DFT results

Q: What does DD-PBE0 on HSE06 geometries give for Ti(Hf) in polar orthorhombic HfO2 (No. 29) (charge -2, spin 1, about C1 symmetry, nucleus: O with 3 Hf at 2.03 to 2.14 Å, 3.55 Å from the atom with the most spin) (remark: the electron may be partly the host's own)?
A: The isotropic part of the ¹⁷O hyperfine tensor is -2.69 MHz, the ¹⁷O anisotropic HFCC A_aniso (A∥ = A_iso + 2A_aniso) is -0.62 MHz, the ¹⁷O NQCC is 1.55 MHz and the local spin population from Voronoi analysis is 0.013 electrons.

Task: estimate the hybrid DFT (HSE06) result for the Si(Zr)–Sr(Zr) complex in m-ZrO2 (charge -1, spin 1/2, about C1 symmetry, nucleus: O with 1 O at 2.11 Å and 3 Zr at 2.17 to 2.27 Å, with the most spin) (remark: this charge is never the stable one).
Answer: isotropic part of the ¹⁷O hyperfine tensor -69.8 MHz, ¹⁷O anisotropic HFCC A_aniso (A∥ = A_iso + 2A_aniso) -106 MHz, ¹⁷O NQCC -10.8 MHz, nuclear quadrupole coupling asymmetry η 0.10, local spin population from Voronoi analysis 0.671 electrons and net s-electron spin within the atom's projector augmented-wave sphere 0.013 electrons

Task: estimate the r2SCAN on HSE06 geometries result for Al on Hf's site next to F on O's site in HfZrO4 (Pc) (polar orthorhombic phase, Hf and Zr in alternate (001) planes, charge +1, spin 1/2, on the O site with 2 Hf and 1 Zr at a mean 2.11 Å, about C1 symmetry, nucleus: O with 2 Hf at 2.01 to 2.20 Å and 1 Zr at 2.16 Å, 2.72 Å from the atom with the most spin) (remark: a lower, rearranged state exists; in a test radical the isotropic part was over 25% off the all-electron value).
Answer: isotropic part of the ¹⁷O hyperfine tensor -7.33 MHz and ¹⁷O anisotropic HFCC A_aniso (A∥ = A_iso + 2A_aniso) -7.46 MHz

Q: What does hybrid DFT (HSE06) give for the C(Al)–Hf(Al) complex in alpha-Al2O3 (No. 167) (charge +1, spin 1/2, about C3 symmetry, nucleus: O with 4 Al at 1.84 to 2.00 Å, 3.86 Å from the atom with the most spin, mean of 3 alike) (remark: this charge is never the stable one)?
A: The isotropic part of the ¹⁷O hyperfine tensor is -6.31 MHz, the ¹⁷O anisotropic HFCC A_aniso (A∥ = A_iso + 2A_aniso) is -0.79 MHz, the ¹⁷O NQCC is 2.64 MHz, the nuclear quadrupole coupling asymmetry η is 0.56, the local spin population from Voronoi analysis is 0.005 electrons and the net s-electron spin within the atom's projector augmented-wave sphere is 0.001 electrons.